Calculated properties

We ran DFT (r2SCAN) on Tl2ReCl6 (space group Fm-3m) (remark: not the ground state) and found that its maximum local spin moment is 2.038 μ_B.
We ran PET-OMAD-S (machine-learned potential) on Zr substituting for La in LaYPt2 (space group Amm2) (1 in 6) and found that its substitutional energy is 0.40 eV.
We ran optB88-vdW on the (100) surface of KInSe (space group Cmcm) (12.1 Å film) (remark: doubtful: it includes the strain energy of another functional's geometry) and found that its surface energy per unit area is 0.62 J m-2.
We ran hybrid DFT (HSE06) on neutral V_B in Al2BAs3 (space group I-4m2) (supercell size: 30 atoms, reference: pure elements) (remark: doubtful: it includes the strain energy of another functional's geometry) and found that its defect formation energy is 1.77 eV.
When Ag3Au12Mn (space group P4/mmm) is calculated with DFT-PBEsol (remark: doubtful), the mean density of states in a window of roughly ±0.4 eV centred on E_F is 0.357 states/eV per atom.
When neutral V_Ag in AgY4 (space group I4/m) (Ag-rich limit, 25-atom supercell) is calculated with DFT (r2SCAN), the defect formation energy is 1.40 eV.
When La2Zn3Ag5 (space group C2) is calculated with hybrid DFT (HSE06) (remark: doubtful: it includes the strain energy of another functional's geometry), the formation enthalpy is -0.20 eV/atom.
We ran DFT (LDA) on a (100) slab of Ga2BAs3 (space group I-4m2) (film 7.5 angstroms in thickness) (remark: doubtful: it includes the strain energy of another functional's geometry) and found that its surface energy per unit area is 0.84 J m-2.
We ran DFT-PBEsol on ZnCdSiO4 (space group P2/m) and found that its V/N is 10.0 Å³/atom.
When Ir_Pt in Pd3Pt (space group P-6m2) (1-in-9 replacement) is calculated with OFR2, the mean density of states in a window of roughly ±0.4 eV centred on E_F is 1.707 states/eV per atom.
When a (10-10) thin film of Bi2PdCa6 (film thickness ~7 Å, plane indexed on the ordered lattice, Mg replacing the outermost Ca atoms) is calculated with TM, the mean density of states in a window of roughly ±0.2 eV centred on E_F is 0.561 states/eV per atom.
We ran DFT-PBEsol on As_Ge in Si4C3Ge (space group Amm2) (1-in-4 replacement) and found that its substitutional energy is -0.60 eV.